With GGA-PBEsol, we obtain for W₂CoNi (P4/mmm) (remark: not the ground state; doubtful) a lattice constant c of 5.220 Å.
With GGA-PBEsol, we obtain for Cd₂ZnSeTe₂ (Imm2) an electron effective mass of 0.06 electron masses.